First-principles data

Calculations on IrBiSe (P2$_{1}$3, No. 198) with r²SCAN yield a hole mass (harmonic mean over directions) of 0.358 m_e.
With r2SCAN-L, we obtain for Hf2Zr3N4 (P-3m1) a volume of 13.2 Å³ per atom.
With r²SCAN, we obtain for BaB$_{2}$O$_{4}$ (R3c, No. 161) (-2% strain applied along the [0001] axis) a lowest optical phonon at the zone centre (negative if imaginary) of 58.93 cm⁻¹, a mean electronic relative permittivity of 2.717, a long-wavelength refractive index (mean over directions) of 1.648 and a birefringence (extraordinary less ordinary index) of -0.117. Measurements on unstrained BaB2O4 (R3c) find a refractive index of 1.67 (single crystal). Measurements on unstrained BaB2O4 (β, R3c) find a size of the birefringence of 0.1126 (single crystal).
With r²SCAN, we obtain for W2Mo2CrC5 (Amm2) (-3% biaxial strain in the (001) plane) a lattice constant a of 2.715 Å, a lattice constant b of 2.797 Å, a lattice constant c of 25.30 Å, a density of 11.60 g/cm³, a mean distance to the nearest neighbour of 2.122 Å and a shortest distance from C to its first shell of neighbours of 2.067 Å.